| Crystal | Symmetry | System | Method | Remark | Result |
|---|---|---|---|---|---|
| HgIn2S4 | Fd-3m | - | Meep, on r2SCAN+rVV10 with the gap of HSE06 | - | WGP extinction ratio at λ = 193 nm 32.9 dB; wire-grid pass-axis transmission (193 nm) 22 % |
| orthorhombic GaLiS2 | - | gap: HSE06, wavelength: 193, period: 100, width: 30, height: 150 | an index that was given by hand | with an index that was given by hand | WGP extinction ratio at λ = 193 nm 62.0 dB; wire-grid pass-axis transmission (193 nm) 28 %; n (film, λ = 193 nm) 2.22; optical constant k of the film at 193 nm 1.17 |
| AlCNSi | P3m1, no. 156 | gap: HSE06, wavelength: 193, period: 100, width: 30, height: 150 | an index that was given by hand | with an index that was given by hand | WGP extinction ratio at λ = 193 nm 39.9 dB; wire-grid pass-axis transmission (193 nm) 29 %; n (film, λ = 193 nm) 2.13; optical constant k of the film at 193 nm 1.12 |
| ordered NiTa0.25Nb0.75SbO6 | P2, no. 3 | gap: HSE06, wavelength: 193, period: 100, width: 30, height: 150 | Meep, on r2SCAN+U with the gap of HSE06 | - | WGP extinction ratio at λ = 193 nm 36.2 dB; wire-grid pass-axis transmission (193 nm) 29 % |
| columbite Nb2NiO6 | - | - | Meep, on r2SCAN+U with the gap of HSE06 | - | WGP extinction ratio at λ = 193 nm 34.3 dB; wire-grid pass-axis transmission (193 nm) 24 % |
| GaLaN2 | I-42d, no. 122 | gap: HSE06, wavelength: 193, period: 100, width: 30, height: 150 | an index that was given by hand | with an index that was given by hand | WGP extinction ratio at λ = 193 nm 54.9 dB; wire-grid pass-axis transmission (193 nm) 28 %; n (film, λ = 193 nm) 2.22; optical constant k of the film at 193 nm 1.15 |
| GaO6TaTi | P42nm, no. 102 | - | Meep, on r2SCAN with the gap of HSE06 | - | WGP extinction ratio at λ = 193 nm 31.8 dB; wire-grid pass-axis transmission (193 nm) 28 % |
| HfTaCN | P4/mmm | gap: HSE06, wavelength: 193, period: 100, width: 30, height: 150 | an index that was given by hand | with an index that was given by hand | WGP extinction ratio at λ = 193 nm 33.0 dB; wire-grid pass-axis transmission (193 nm) 25 %; n (film, λ = 193 nm) 2.42; optical constant k of the film at 193 nm 1.58 |
| FeGa2N3 | Cmc21, no. 36 | - | Meep, on r2SCAN with the gap of HSE06 | - | WGP extinction ratio at λ = 193 nm 39.9 dB; wire-grid pass-axis transmission (193 nm) 29 % |
| C-type Gd2O3 | - | - | Meep, on r2SCAN with the gap of HSE06 | - | WGP extinction ratio at λ = 193 nm 15.7 dB; wire-grid pass-axis transmission (193 nm) 33 % |
| HgIn2Se3Br2 | C2 | - | Meep, on r2SCAN+rVV10 with the gap of HSE06 | - | WGP extinction ratio at λ = 193 nm 36.7 dB; wire-grid pass-axis transmission (193 nm) 26 % |
| Pb3CrO6 | P-1 | - | Meep, on r2SCAN with the gap of HSE06 | - | WGP extinction ratio at λ = 193 nm 40.6 dB; wire-grid pass-axis transmission (193 nm) 26 % |
| anti-bixbyite Mg3N2 | - | - | Meep, on r2SCAN with the gap of HSE06 | - | WGP extinction ratio at λ = 193 nm 35.8 dB; wire-grid pass-axis transmission (193 nm) 27 % |
| LiNaS3ScSeY | R-3m, no. 166 | - | Meep, on r2SCAN with the gap of HSE06 | - | WGP extinction ratio at λ = 193 nm 51.2 dB; wire-grid pass-axis transmission (193 nm) 27 % |
| Cl6Ga3In3Se5Te | P1, no. 1 | - | Meep, on r2SCAN with the gap of HSE06 | - | WGP extinction ratio at λ = 193 nm 48.7 dB; wire-grid pass-axis transmission (193 nm) 27 % |